In-Ga-O in the amorphous phase (In:Ga at. ratio 1:2), Ga atom (with a share of the trapped electrons; neighbours O at 1.87, 1.89 and 1.91 Å; nearest metal Ga at 2.53 Å; 2.46 Å from the defect) at interstitial H (charge -1; as a hydroxyl; nearest metals Ga at 2.5 Å, Ga at 2.6 Å, In at 2.6 Å, Ga at 2.8 Å and In at 2.8 Å) by HSE06 on r2SCAN geometries (remark: such values missed their lab check; a learned potential made the glass; metals trap two of the electrons, and in HSE06 such forms are almost never as stable as charge +1; includes a lasting rearrangement of the glass) => ⁷¹Ga quadrupole coupling C_Q (eQV_zz/h) -18.5 MHz, asymmetry ηQ of the quadrupole coupling tensor 0.43
In-Ga-O in the amorphous phase (In:Ga at. ratio 1:5), Ga atom (with a share of the trapped electrons; neighbours O at 1.87 and 1.92 Å; H at 1.69 Å; nearest metal Ga at 2.47 Å; 1.69 Å from the defect) at an O vacancy with one H 2.8 Å away (charge -1; as H on metal; the missing O was bonded to 3 Ga; the metals nearest to the vacant site are Ga at 1.5 Å, Ga at 1.7 Å, Ga at 2.2 Å, Ga at 3.2 Å and Ga at 3.3 Å) by LAK on r2SCAN geometries (remark: such values missed their lab check; a learned potential made the glass; metals trap two of the electrons, and in HSE06 such forms are almost never as stable as charge +1) => ⁷¹Ga quadrupole coupling C_Q (eQV_zz/h) -22.1 MHz, asymmetry ηQ of the quadrupole coupling tensor 0.72
Ga-Zn-O in the amorphous phase (Ga:Zn at. ratio 2:1), Ga atom (bonded to 5 O; to 4 O without the defect; 3.75 Å from the defect) at an O vacancy (charge +2; the missing O was bonded to 2 Ga and 1 Zn; nearest metals Ga at 1.9 Å, Ga at 2.0 Å, Zn at 2.0 Å, Zn at 3.2 Å and Ga at 3.3 Å) by LAK on r2SCAN geometries (remark: such values missed their lab check; a learned potential made the glass; includes a lasting rearrangement of the glass; the sign means little, as η is near 1) => ⁷¹Ga quadrupole coupling C_Q (eQV_zz/h) 13.6 MHz
In-Ga-O in the amorphous phase (In:Ga at. ratio 1:1), Ga atom (bonded to 4 O; 2.88 Å from the defect) at an O vacancy with one H 3.3 Å away (charge -1; as H on metal; the missing O was bonded to 1 In and 2 Ga; the metals nearest to the vacant site are In at 1.5 Å, Ga at 1.7 Å, Ga at 2.7 Å, Ga at 3.5 Å and In at 3.7 Å) by HSE06 on r2SCAN geometries (remark: such values missed their lab check; a learned potential made the glass; metals trap two of the electrons, and in HSE06 such forms are almost never as stable as charge +1) => ⁷¹Ga quadrupole coupling C_Q (eQV_zz/h) 32.3 MHz
Ga-Zn-O in the amorphous phase (Ga:Zn at. ratio 5:1), Ga atom (bonded to 4 O; 3.67 Å from the defect) at an O vacancy (charge 0; the missing O was bonded to 3 Ga; nearest metals Ga at 1.5 Å, Ga at 1.6 Å, Ga at 2.1 Å, Ga at 3.6 Å and Ga at 3.7 Å) by HSE06 on r2SCAN geometries (remark: such values missed their lab check; a learned potential made the glass) => ⁷¹Ga quadrupole coupling C_Q (eQV_zz/h) 25.7 MHz
Ga-Zn-O in the amorphous phase (Ga:Zn at. ratio 1:5), Ga atom (bonded to 4 O at 1.80 to 1.92 Å), defect-free quenched configuration #3 by r2SCAN (remark: such values missed their lab check; a learned potential made the glass) => ⁷¹Ga quadrupole coupling C_Q (eQV_zz/h) 12.5 MHz, asymmetry ηQ of the quadrupole coupling tensor 0.89
amorphous 2:3:1 indium-gallium-zinc oxide, Ga atom (bonded to 4 O; 2.63 Å from the defect) at interstitial H (charge +1; as a hydroxyl; nearest metals Ga at 2.6 Å, In at 2.7 Å, In at 2.7 Å, Zn at 3.2 Å and Ga at 3.2 Å) by LAK on r2SCAN geometries (remark: such values missed their lab check; a learned potential made the glass; includes a lasting rearrangement of the glass) => ⁷¹Ga quadrupole coupling C_Q (eQV_zz/h) 15.8 MHz
amorphous Ga2O3, Ga atom (neighbours O at 1.85, 1.85 and 1.89 Å; H at 1.57 Å; nearest metal Ga at 2.97 Å; 1.57 Å from the defect) at interstitial H (charge -1; as H on metal; nearest metals Ga at 1.6 Å, Ga at 1.8 Å, Ga at 2.8 Å, Ga at 2.8 Å and Ga at 3.0 Å) by LAK on r2SCAN geometries (remark: such values missed their lab check; a learned potential made the glass; usually not the lowest form at this charge; includes a lasting rearrangement of the glass; the sign means little, as η is near 1) => ⁷¹Ga quadrupole coupling C_Q (eQV_zz/h) 9.5 MHz, asymmetry ηQ of the quadrupole coupling tensor 0.96
In-Ga-O in the amorphous phase (In:Ga at. ratio 3:1), Ga atom (bonded to 5 O at 1.87 to 2.04 Å), defect-free quenched configuration #7 by HSE06 on r2SCAN geometries (remark: such values missed their lab check; a learned potential made the glass) => ⁷¹Ga quadrupole coupling C_Q (eQV_zz/h) 21.9 MHz
Ga-Zn-O in the amorphous phase (Ga:Zn at. ratio 1:1), Ga atom (bonded to 4 O at 1.83 to 1.89 Å), defect-free quenched configuration #6 by HSE06 on r2SCAN geometries (remark: such values missed their lab check; a learned potential made the glass) => ⁷¹Ga quadrupole coupling C_Q (eQV_zz/h) 19.3 MHz
amorphous 1:2:1 indium-gallium-zinc oxide, Ga atom (bonded to 4 O; 3.97 Å from the defect) at an O vacancy holding one H (charge -1; as H on metal; the missing O was bonded to 1 In and 2 Ga; nearest metals Ga at 1.9 Å, In at 2.0 Å, Ga at 2.5 Å, Zn at 2.7 Å and In at 3.1 Å) by LAK on r2SCAN geometries (remark: such values missed their lab check; a learned potential made the glass; metals trap two of the electrons, and in HSE06 such forms are almost never as stable as charge +1; includes a lasting rearrangement of the glass; the sign means little, as η is near 1) => ⁷¹Ga quadrupole coupling C_Q (eQV_zz/h) -17.8 MHz
amorphous 3:2:1 indium-gallium-zinc oxide, Ga atom (bonded to 4 O; 3.58 Å from the defect) at an O vacancy holding one H (charge -1; as H on metal; the missing O was bonded to 2 In and 2 Ga; nearest metals Ga at 1.7 Å, Ga at 1.9 Å, In at 2.9 Å, In at 3.4 Å and In at 3.4 Å) by LAK on r2SCAN geometries (remark: such values missed their lab check; a learned potential made the glass; it may ionize in a larger cell; metals trap two of the electrons, and in HSE06 such forms are almost never as stable as charge +1; includes a lasting rearrangement of the glass) => ⁷¹Ga quadrupole coupling C_Q (eQV_zz/h) 21.8 MHz
amorphous In-Ga-Zn oxide (In:Ga:Zn = 1:4:1), Ga atom (bonded to 4 O at 1.81 to 1.87 Å) (the lower in coupling of 2 such), defect-free, quenched sample 5 by r2SCAN (remark: such values missed their lab check; a learned potential made the glass) => ⁷¹Ga quadrupole coupling C_Q (eQV_zz/h) -19.8 MHz, asymmetry ηQ of the quadrupole coupling tensor 0.17
amorphous 4:2:3 indium-gallium-zinc oxide, Ga atom (bonded to 4 O; 3.23 Å from the defect) at an O vacancy (charge +2; the missing O was bonded to 1 In, 1 Ga and 1 Zn; nearest metals In at 2.3 Å, Zn at 2.7 Å, Zn at 2.7 Å, Ga at 3.2 Å and Ga at 3.4 Å) by HSE06 on r2SCAN geometries (remark: such values missed their lab check; a learned potential made the glass; includes a lasting rearrangement of the glass) => ⁷¹Ga quadrupole coupling C_Q (eQV_zz/h) -22.2 MHz
amorphous 1:3:6 indium-gallium-zinc oxide, Ga atom (bonded to 4 O; 2.43 Å from the defect) at interstitial H (charge -1; as a hydroxyl; nearest metals Zn at 2.4 Å, Ga at 2.4 Å, Ga at 2.6 Å, Ga at 2.8 Å and Zn at 3.1 Å) by HSE06 on r2SCAN geometries (remark: such values missed their lab check; a learned potential made the glass; metals trap two of the electrons, and in HSE06 such forms are almost never as stable as charge +1) => ⁷¹Ga quadrupole coupling C_Q (eQV_zz/h) -26.9 MHz
amorphous InGaZnO4, Ga atom (bonded to 6 O; 3.54 Å from the defect) at an O vacancy with one H 2.6 Å away (charge -1; as H on metal; the missing O was bonded to 1 In, 1 Ga and 1 Zn; the metals nearest to the vacant site are In at 1.5 Å, Ga at 1.6 Å, Ga at 2.6 Å, Ga at 3.5 Å and Ga at 3.6 Å) by HSE06 on r2SCAN geometries (remark: such values missed their lab check; a learned potential made the glass; the structure isn't a minimum in HSE06; metals trap two of the electrons, and in HSE06 such forms are almost never as stable as charge +1) => ⁷¹Ga quadrupole coupling C_Q (eQV_zz/h) 7.0 MHz